DFT results

Q: What does r²SCAN on HSE06 geometries give for the hydrogen-carbon pair (H_i–C_Si) in 3C-silicon carbide in F-43m, No. 216 (3C polytype, charge 0, spin 1/2, about C3v symmetry, nucleus: Si with 4 C at 1.87 to 1.95 Å, 3.06 Å from the atom with the most spin, mean of 6 alike) (remark: the isotropic part lacks core polarization)?
A: The Si-29 contact hyperfine constant is -12.4 MHz and the A_dip(²⁹Si) (A∥ = A_iso + 2A_dip) is -1.96 MHz.

Task: estimate the HSE result for the selenium-germanium pair (Se_Si–Ge_Si) in diamond cubic silicon (charge +1, spin 1/2, about C3v symmetry, nucleus: Si with 4 Si at 2.35 to 2.36 Å, 7.93 Å from the atom with the most spin, mean of 3 alike) (remark: probably depends on the cell's size; the isotropic part lacks core polarization).
Answer: Si-29 contact hyperfine constant -10.2 MHz and A_dip(²⁹Si) (A∥ = A_iso + 2A_dip) -0.56 MHz

Q: What does HSE give for silicon-site niobium (Nb_Si) in β-silicon nitride (charge 0, spin 1/2, about Cs symmetry, nucleus: Si with 4 N at 1.70 to 1.73 Å, 3.2 Å from the atom with the most spin) (remark: the isotropic part lacks core polarization)?
A: The Si-29 contact hyperfine constant is -29.1 MHz and the A_dip(²⁹Si) (A∥ = A_iso + 2A_dip) is -2.05 MHz.

Q: What does r²SCAN on HSE06 geometries give for silicon-site silver (Ag_Si) in zinc blende Si0.5Ge0.5 (an ordered alloy, charge +1, spin 1, about Cs symmetry, nucleus: Si with 4 Ge at 2.40 Å, 5.97 Å from the atom with the most spin, mean of 4 alike) (remark: the isotropic part lacks core polarization)?
A: The Si-29 contact hyperfine constant is -5.06 MHz and the A_dip(²⁹Si) (A∥ = A_iso + 2A_dip) is -1.29 MHz.

Q: What does PBEsol on HSE06 geometries give for the silicon-nitrogen pair (Si_Al–N_O) in alpha-aluminum oxide in R-3c, No. 167 (charge -1, spin 1/2, about C1 symmetry, nucleus: Si with 1 N at 1.68 Å and 2 O at 1.76 to 1.77 Å, part of the defect and with the most spin) (remark: this charge is never the stable one; the isotropic part lacks core polarization)?
A: The Si-29 contact hyperfine constant is -1894 MHz and the A_dip(²⁹Si) (A∥ = A_iso + 2A_dip) is -48.9 MHz.

Q: What does HSE give for Si on Ga's site next to a vacancy of Ga in zinc-blende GaP in F-43m (charge 0, spin 1, about Cs symmetry, nucleus: Si with 4 P at 2.23 to 2.30 Å, part of the defect, 4.55 Å from the atom with the most spin) (remark: the isotropic part lacks core polarization)?
A: The Si-29 contact hyperfine constant is 3.48 MHz and the A_dip(²⁹Si) (A∥ = A_iso + 2A_dip) is 0.19 MHz.

Task: estimate the r²SCAN on HSE06 geometries result for the aluminum-aluminum pair (Al_Si–Al_Si) in sinoite (disilicon dinitride oxide) (charge -1, spin 1/2, about C1 symmetry, nucleus: Si with 1 O at 1.63 Å and 3 N at 1.71 to 1.73 Å, 4.33 Å from the atom with the most spin) (remark: the isotropic part lacks core polarization).
Answer: Si-29 contact hyperfine constant -4.67 MHz and A_dip(²⁹Si) (A∥ = A_iso + 2A_dip) -0.66 MHz

Task: estimate the HSE result for the yttrium-nitrogen pair (Y_Zr–N_O) in zircon-type ZrSiO4 (charge 0, spin 1, about Cs symmetry, nucleus: Si with 3 O at 1.58 to 1.60 Å and 1 N at 1.78 Å, 1.78 Å from the atom with the most spin) (remark: the isotropic part lacks core polarization).
Answer: Si-29 contact hyperfine constant 25.1 MHz and A_dip(²⁹Si) (A∥ = A_iso + 2A_dip) -0.35 MHz

Q: What does DD-PBE0 on HSE06 geometries give for the phosphorus-aluminum pair (P_Si–Al_Si) in zircon-type hafnium silicate (charge -1, spin 1/2, about C1 symmetry, nucleus: Si with 4 O at 1.62 to 1.63 Å, 5.5 Å from the atom with the most spin) (remark: this charge is never the stable one; the isotropic part lacks core polarization)?
A: The Si-29 contact hyperfine constant is -1.61 MHz and the A_dip(²⁹Si) (A∥ = A_iso + 2A_dip) is -0.20 MHz.

Task: estimate the PBEsol on HSE06 geometries result for yttrium-site silicon (Si_Y) in C-type yttria (charge 0, spin 1/2, on the Y site with 6 O at a mean 2.28 Å, about C1 symmetry, nucleus: Si with 4 O at 1.66 to 1.69 Å, part of the defect, 3.77 Å from the atom with the most spin) (remark: this charge is never the stable one; the isotropic part lacks core polarization).
Answer: Si-29 contact hyperfine constant -31.1 MHz and A_dip(²⁹Si) (A∥ = A_iso + 2A_dip) -0.66 MHz

Task: estimate the r²SCAN on HSE06 geometries result for silicon-site cadmium (Cd_Si) in α-quartz silica in P3_221, No. 154 (charge +1, spin 3/2, about C1 symmetry, nucleus: Si with 4 O at 1.59 to 1.66 Å, 3.78 Å from the atom with the most spin) (remark: a lower, rearranged state exists; the isotropic part lacks core polarization).
Answer: Si-29 contact hyperfine constant 11.4 MHz and A_dip(²⁹Si) (A∥ = A_iso + 2A_dip) -0.39 MHz

Q: What does HSE give for the silicon-lithium pair (Si_Ga–Li_Ga) in hexagonal gallium nitride (charge 0, spin 1/2, about Cs symmetry, nucleus: Si with 4 N at 1.73 to 1.79 Å, part of the defect, 5.13 Å from the atom with the most spin) (remark: the isotropic part lacks core polarization)?
A: The Si-29 contact hyperfine constant is -0.19 MHz and the A_dip(²⁹Si) (A∥ = A_iso + 2A_dip) is -0.15 MHz.